Simulation summary

- amorphous SiO$_{2}$ with 4.1×10¹⁴ OH/cm², reaction O-H* + HfI4 → O-HfI3* + HI, 1.45 nm² periodic slab model: ωB97M-V//r2SCAN+rVV10 (remark: r2SCAN+rVV10 missed its lab check on barriers; one patch of a glass that a learned potential made; the slab has a lower form) TS energy relative to separated reactants -0.83 eV
- dissociation step *Al(CH$_{3}$)$_{2}$ → *Al(CH$_{3}$) + *CH$_{3}$ on the (111) facet of Rh: optB88-vdW//rev-vdW-DF2 (remark: the same calculation in rev-vdW-DF2 missed its lab check; no saddle was found on the path) ΔE$_{max}$ of the proposed path vs. adsorbed reactant 0.01 eV
- CH$_{3}$CH$_{2}$CH$_{3}$ on Ru/Si-terminated RuSi(110) (CsCl prototype): rev-vdW-DF2 ΔE$_{ZPE}$,ads -0.02 eV, q$_{ads}$ (Bader) 0.00 e, ΔΦ$_{ads}$ at an area of 0.97 nm² per adsorbate -0.40 eV, top harmonic vibrational frequency of the adsorbed species 2996 cm-1
- Σ9 (111)/(-1-15)[1-10] asymmetric tilt grain boundary in L12 Al3Sc: LAK + Landauer transport (remark: the same calculation in r2SCAN missed its lab check on pure metals' clean boundaries) specific resistance 2.05 fΩ m², mean electron reflection probability for incidence from the (111) grain 52.1 %, mean electron reflection probability for incidence from the ($\bar{1}$$\bar{1}$5) grain 54.8 %, ballistic Landauer conductance per unit area 0.2605 ×10¹⁵ S/m²
- a single Ru adatom on Mo(110) with Ni in a quarter of its top layer: GGA-PBEsol (remark: the same calculation in r2SCAN+rVV10 missed its lab check on metal adatoms; the added element's arrangement is assumed) energy of adsorption from the free atom (negative for stable adsorption) -7.158 eV
- single interstitial Ge atom in a-Al$_{2}$O$_{3}$, net charge 0, mean of per-cell minimum-energy sites: r²SCAN (remark: a learned potential made the glass) net atomic charge of Ge from Bader analysis -0.01 e, total magnetic moment 0 Bohr magnetons
- reaction Ti(CH3)Cl3(g) + 13/2 [AlH(CH3)2]2(g) → Al3Ti(s) + 7 Al(CH3)3(g) + 3 Al(CH3)2Cl(g) + 13/2 H2(g): optB88-vdW//rev-vdW-DF2 (remark: this method missed its lab check, putting depositions too far uphill) ΔE$_{el}$ for the reaction 3.37 eV, ΔG at 200 °C with each gas at 1 bar -3.17 eV, ΔG at 300 °C with each gas at 1 bar -4.42 eV, ΔG at 400 °C with each gas at 1 bar -5.68 eV
- a-Al$_{2}$O$_{3}$ with OH coverage of 7.2 nm⁻², intact adsorbed GeCl4, surface concentration Γ = 0.90 nm⁻²: r2SCAN on r2SCAN+rVV10 geometries (remark: one small patch, and a learned potential made the glass; the surface is metastable, as it has a lower form; a bond of the surface opens) change in vacuum level on adsorption (after minus before) 0.67 eV
- gaseous VCl3(NiPr2): ωB97M-V//PBE0-D3(BJ) multiplicity (2S + 1) of the ground state 2
- absorbed moisture (a single H2O, molecular or as two -OH groups) in amorphous indium-gallium-zinc oxide with a metal atom ratio of 1:3:2, at a site beside a void where it rests at charge 0 as two hydroxyls, with O bonded to Ga at 1.81 Å, Zn at 1.97 Å, and O bonded to Ga at 1.91 Å, Ga at 2.05 Å, Zn at 2.24 Å, Fermi level at the conduction band minimum, against water vapour: DD-PBE0 (remark: a learned potential made the glass; not checked against measurements, and a related check on crystals missed; without dispersion; one site in one model) energy required to form the defect in charge state 0 -0.64 eV
- clean silicon (001) 2×1 surface under an equibiaxial in-plane strain of −1.5%, reaction Si2H6(g) → SiH3* + SiH3* (dissociative adsorption; the two halves go to facing atoms of two dimer rows) at whichever two nearby dimer atoms give the lowest path (bare Si and bare Si), 2.29 nm² simulation cell: RPBE//r2SCAN+rVV10 (remark: not checked against measurements) adsorption energy of the reactant before it reacts (negative values mean binding) 0.14 eV, energy of reaction from isolated reactants to product, at the best site identified -1.72 eV
- the gas-phase ion-pair formation e⁻ + MgMeCl → MgMe⁺ + Cl⁻ + e⁻: CCSD(T)//ωB97X-D3(BJ) (remark: not checked against measurements) minimum energy thermochemically required for the reaction at 0 K 7.98 eV